First-principles data

At the r2SCAN+rVV10 level, amorphous As50S50 (remark: a learned potential made the glass) shows a gravimetric density of 3.374 g/cm3, a modulus of elasticity of 15.5 GPa, a mean number of nearest neighbours of 2.50, an average bond length of 2.325 angstrom and an energy of formation ΔEf of -0.0377 eV atom⁻¹. According to r2SCAN with HSE06's shift, amorphous Zr15.5Al11.8Bi9.6O63.1 (remark: a learned potential made the glass) has a calculated band gap energy by the Tauc method of 4.14 eV and a RI at 633 nm of 2.132. At the r2SCAN+rVV10 level, In₂O₃-ZnO-Ga₂O₃ glass (42.5 mol% ZnO and 6.3 mol% Ga₂O₃, balance In₂O₃) (remark: a learned potential made the glass) shows a gravimetric density of 6.507 g/cm3, a modulus of elasticity of 105 GPa, a mean number of nearest neighbours around a cation of 5.18, an average bond length of 2.106 angstrom and an energy of formation ΔEf of -1.74 eV atom⁻¹. According to r2SCAN with HSE06's shift, amorphous Ta15.9Ti9.2Al6.7O68.2 (remark: a learned potential made the glass) has a calculated band gap energy by the Tauc method of 4.39 eV and a RI at 633 nm of 2.091.